Computed values

triclinic SnPF₇ (P1, triclinic) by r2SCAN+rVV10 and r2SCAN => main Raman peak position 724 1/cm, area % of the strongest Raman peak 24, absolute Raman scattering efficiency of the strongest line 37 ×10⁻⁹ per cm per sr, total Raman scattering efficiency 150 ×10⁻⁹ per cm per sr, mean optical dielectric constant 2.51
Ba3PdAl10O20 (C2/m) by r²SCAN => main Raman peak position 651 1/cm, area % of the strongest Raman peak 27, absolute Raman scattering efficiency of the strongest line 160 ×10⁻⁹ per cm per sr, total Raman scattering efficiency 580 ×10⁻⁹ per cm per sr, mean optical dielectric constant 3.29
rhombohedral boron carbide by r²SCAN => main Raman peak position 1165 1/cm, area % of the strongest Raman peak 35, absolute Raman scattering efficiency of the strongest line 2400 ×10⁻⁹ per cm per sr, total Raman scattering efficiency 6800 ×10⁻⁹ per cm per sr, mean optical dielectric constant 7.84
trigonal indium tellurate (In₂TeO₆) (P321, trigonal) by r²SCAN => main Raman peak position 721 1/cm, area % of the strongest Raman peak 48, absolute Raman scattering efficiency of the strongest line 200 ×10⁻⁹ per cm per sr, total Raman scattering efficiency 410 ×10⁻⁹ per cm per sr, mean optical dielectric constant 4.01
monoclinic HgAg₂SiSe₂S₂ (C2, monoclinic) by r²SCAN => main Raman peak position 163 1/cm, area % of the strongest Raman peak 21, absolute Raman scattering efficiency of the strongest line 2400 ×10⁻⁹ per cm per sr, total Raman scattering efficiency 12000 ×10⁻⁹ per cm per sr, mean optical dielectric constant 7.66
tetragonal BeLiP (P4/nmm, tetragonal) by r²SCAN => main Raman peak position 449 1/cm, area % of the strongest Raman peak 34, absolute Raman scattering efficiency of the strongest line 230 ×10⁻⁹ per cm per sr, total Raman scattering efficiency 650 ×10⁻⁹ per cm per sr, mean optical dielectric constant 7.49
rhombohedral ordered Mg₀.₇₅Zn₀.₂₅O (R3̄m, rhombohedral) by r²SCAN => main Raman peak position 332 1/cm, area % of the strongest Raman peak 37, absolute Raman scattering efficiency of the strongest line 12 ×10⁻⁹ per cm per sr, total Raman scattering efficiency 33 ×10⁻⁹ per cm per sr, mean optical dielectric constant 3.34
Lu2O2S (P-3m1) by r²SCAN => main Raman peak position 104 1/cm, area % of the strongest Raman peak 36, absolute Raman scattering efficiency of the strongest line 100 ×10⁻⁹ per cm per sr, total Raman scattering efficiency 290 ×10⁻⁹ per cm per sr, mean optical dielectric constant 4.90
monoclinic Sc₄YLa₃O₁₂ (Pm, monoclinic) by r²SCAN => main Raman peak position 212 1/cm, area % of the strongest Raman peak 9, absolute Raman scattering efficiency of the strongest line 41 ×10⁻⁹ per cm per sr, total Raman scattering efficiency 450 ×10⁻⁹ per cm per sr, mean optical dielectric constant 4.56
monoclinic SnBa₂OF₆ (Cc, monoclinic) by r²SCAN => main Raman peak position 513 1/cm, area % of the strongest Raman peak 28, absolute Raman scattering efficiency of the strongest line 34 ×10⁻⁹ per cm per sr, total Raman scattering efficiency 120 ×10⁻⁹ per cm per sr, mean optical dielectric constant 2.52
Sr2GeSe4 (Ama2) by r2SCAN+rVV10 and r2SCAN => main Raman peak position 202 1/cm, area % of the strongest Raman peak 44, absolute Raman scattering efficiency of the strongest line 2400 ×10⁻⁹ per cm per sr, total Raman scattering efficiency 5500 ×10⁻⁹ per cm per sr, mean optical dielectric constant 5.53
layered perovskite strontium pyroniobate (Cmc2₁, orthorhombic) by r²SCAN => main Raman peak position 56 1/cm, area % of the strongest Raman peak 15, absolute Raman scattering efficiency of the strongest line 370 ×10⁻⁹ per cm per sr, total Raman scattering efficiency 2500 ×10⁻⁹ per cm per sr, mean optical dielectric constant 4.36
orthorhombic MgBa₂AsP (Cmc2₁, orthorhombic) by r2SCAN+rVV10 and r2SCAN => main Raman peak position 85 1/cm, area % of the strongest Raman peak 36, absolute Raman scattering efficiency of the strongest line 1200 ×10⁻⁹ per cm per sr, total Raman scattering efficiency 3300 ×10⁻⁹ per cm per sr, mean optical dielectric constant 7.78
tetragonal SnTiO₄ (I4₁md, tetragonal) by r²SCAN => main Raman peak position 589 1/cm, area % of the strongest Raman peak 25, absolute Raman scattering efficiency of the strongest line 310 ×10⁻⁹ per cm per sr, total Raman scattering efficiency 1200 ×10⁻⁹ per cm per sr, mean optical dielectric constant 5.36
orthorhombic SrGe₆N₈ (Imm2, orthorhombic) by r²SCAN => main Raman peak position 608 1/cm, area % of the strongest Raman peak 18, absolute Raman scattering efficiency of the strongest line 120 ×10⁻⁹ per cm per sr, total Raman scattering efficiency 700 ×10⁻⁹ per cm per sr, mean optical dielectric constant 5.01
cubic ordered Hg₀.₂₅Cd₀.₇₅S (P4̄3m, cubic) by r2SCAN+rVV10 and r2SCAN => main Raman peak position 218 1/cm, area % of the strongest Raman peak 66, absolute Raman scattering efficiency of the strongest line 420 ×10⁻⁹ per cm per sr, total Raman scattering efficiency 640 ×10⁻⁹ per cm per sr, mean optical dielectric constant 6.26
orthorhombic CdAg₂SiSe₂S₂ (Fmm2, orthorhombic) by r²SCAN => main Raman peak position 253 1/cm, area % of the strongest Raman peak 25, absolute Raman scattering efficiency of the strongest line 1300 ×10⁻⁹ per cm per sr, total Raman scattering efficiency 4900 ×10⁻⁹ per cm per sr, mean optical dielectric constant 6.48
orthorhombic Ba₅B₃O₉CN (C222₁, orthorhombic) by r²SCAN => main Raman peak position 2120 1/cm, area % of the strongest Raman peak 15, absolute Raman scattering efficiency of the strongest line 36 ×10⁻⁹ per cm per sr, total Raman scattering efficiency 240 ×10⁻⁹ per cm per sr, mean optical dielectric constant 3.08
4H-lead(II) iodide by r2SCAN+rVV10 and r2SCAN => main Raman peak position 96 1/cm, area % of the strongest Raman peak 79, absolute Raman scattering efficiency of the strongest line 2500 ×10⁻⁹ per cm per sr, total Raman scattering efficiency 3100 ×10⁻⁹ per cm per sr, mean optical dielectric constant 5.60 [lab value: PbI2 (P-3m1): electronic permittivity = 5.9 (along c, infrared reflectivity)]
rhombohedral PdZnBi₂O₆ (R3, rhombohedral) by r²SCAN => main Raman peak position 612 1/cm, area % of the strongest Raman peak 39, absolute Raman scattering efficiency of the strongest line 9800 ×10⁻⁹ per cm per sr, total Raman scattering efficiency 25000 ×10⁻⁹ per cm per sr, mean optical dielectric constant 8.45
monoclinic RbCO₂N₅ (Cc, monoclinic) by r²SCAN => main Raman peak position 1006 1/cm, area % of the strongest Raman peak 15, absolute Raman scattering efficiency of the strongest line 110 ×10⁻⁹ per cm per sr, total Raman scattering efficiency 760 ×10⁻⁹ per cm per sr, mean optical dielectric constant 2.42
Sr2ZnSnO5 (Cmc21) by r²SCAN => main Raman peak position 554 1/cm, area % of the strongest Raman peak 24, absolute Raman scattering efficiency of the strongest line 93 ×10⁻⁹ per cm per sr, total Raman scattering efficiency 380 ×10⁻⁹ per cm per sr, mean optical dielectric constant 3.87
triclinic InZn₃CuS₅ (P1, triclinic) by r²SCAN => main Raman peak position 282 1/cm, area % of the strongest Raman peak 14, absolute Raman scattering efficiency of the strongest line 600 ×10⁻⁹ per cm per sr, total Raman scattering efficiency 4200 ×10⁻⁹ per cm per sr, mean optical dielectric constant 6.23
θ-aluminium fluoride by r²SCAN => main Raman peak position 430 1/cm, area % of the strongest Raman peak 52, absolute Raman scattering efficiency of the strongest line 2.3 ×10⁻⁹ per cm per sr, total Raman scattering efficiency 4.4 ×10⁻⁹ per cm per sr, mean optical dielectric constant 1.85
hexagonal ordered InSe₀.₇₅S₀.₂₅ (P6₃mc, hexagonal) by r2SCAN+rVV10 and r2SCAN => main Raman peak position 125 1/cm, area % of the strongest Raman peak 66, absolute Raman scattering efficiency of the strongest line 6700 ×10⁻⁹ per cm per sr, total Raman scattering efficiency 10000 ×10⁻⁹ per cm per sr, mean optical dielectric constant 6.93
Ba4PdP2 (I-42d) by r2SCAN+rVV10 and r2SCAN => main Raman peak position 115 1/cm, area % of the strongest Raman peak 43, absolute Raman scattering efficiency of the strongest line 12000 ×10⁻⁹ per cm per sr, total Raman scattering efficiency 27000 ×10⁻⁹ per cm per sr, mean optical dielectric constant 11.10
monoclinic SnSbBS₄ (P2₁, monoclinic) by r2SCAN+rVV10 and r2SCAN => main Raman peak position 157 1/cm, area % of the strongest Raman peak 18, absolute Raman scattering efficiency of the strongest line 4100 ×10⁻⁹ per cm per sr, total Raman scattering efficiency 23000 ×10⁻⁹ per cm per sr, mean optical dielectric constant 7.19
monoclinic Al₂Te₅ (C2/m, monoclinic) by r2SCAN+rVV10 and r2SCAN => main Raman peak position 142 1/cm, area % of the strongest Raman peak 33, absolute Raman scattering efficiency of the strongest line 10000 ×10⁻⁹ per cm per sr, total Raman scattering efficiency 31000 ×10⁻⁹ per cm per sr, mean optical dielectric constant 10.01
trigonal InGeTe₃ (P3̄1m, trigonal) by r2SCAN+rVV10 and r2SCAN => main Raman peak position 110 1/cm, area % of the strongest Raman peak 56, absolute Raman scattering efficiency of the strongest line 36000 ×10⁻⁹ per cm per sr, total Raman scattering efficiency 65000 ×10⁻⁹ per cm per sr, mean optical dielectric constant 11.80
monoclinic BCBF (BaCa(BO₃)F) (Cm, monoclinic) by r²SCAN => main Raman peak position 189 1/cm, area % of the strongest Raman peak 13, absolute Raman scattering efficiency of the strongest line 14 ×10⁻⁹ per cm per sr, total Raman scattering efficiency 100 ×10⁻⁹ per cm per sr, mean optical dielectric constant 2.81
tetragonal CsAs₄F₁₃ (I4̄, tetragonal) by r²SCAN => main Raman peak position 656 1/cm, area % of the strongest Raman peak 22, absolute Raman scattering efficiency of the strongest line 70 ×10⁻⁹ per cm per sr, total Raman scattering efficiency 320 ×10⁻⁹ per cm per sr, mean optical dielectric constant 2.27
ZrAuIn (F-43m) by r²SCAN => main Raman peak position 175 1/cm, area % of the strongest Raman peak 71, absolute Raman scattering efficiency of the strongest line 6000 ×10⁻⁹ per cm per sr, total Raman scattering efficiency 8400 ×10⁻⁹ per cm per sr, mean optical dielectric constant 20.70